| Formula | Symmetry | Case | lab value | Theory | Remark | Result |
|---|---|---|---|---|---|---|
| orthorhombic Ge1 Hf1 O8 Si2 | Pmmm, no. 47 | - | - | DFT (PBEsol) | - | V/N 9.6 Å^3/atom |
| Mo₃AlC₂ MAX phase | - | - | - | BLYP | doubtful: it includes the strain energy of another functional's geometry | formation energy per atom -0.06 eV/atom |
| tetragonal Cl6 P1 Rb1 Sn2 | P4/mmm, no. 123 | -2.4% equibiaxial strain in (100) | - | PBE+D3(BJ) | - | density of electronic states g(E) within roughly 0.2 eV on either side of the Fermi level 1.399 states/eV per atom |
| hcp Co | - | (0001) in-plane biaxial strain of +2%, no out-of-plane cell relaxation | unstrained Co (hcp, P63/mmc): saturation moment per atom 1.715 μB (0 K) | DFT (PBE) | - | magnetic moment 1.61 μ_B/atom |